DFT results

| compound | method | shear modulus of a randomly oriented polycrystal [GPa] | polycrystalline Young's modulus E [GPa] | orientation-averaged Poisson's ratio | C11 [GPa] | C12 [GPa] | C13 [GPa] | experimental value |
|---|---|---|---|---|---|---|---|---|
| calcium magnesium orthosilicate olivine | revPBE+D3 | 55.4 | 141 | 0.274 | 144 | 76.1 | 57.5 | shear modulus 55.2 GPa (monticellite (olivine), single crystal, 298 K, isotropic average) |
| Y-124 (Y-124) | r2SCAN | 50.3 | 132 | 0.314 | 285 | 78.6 | 112 | - |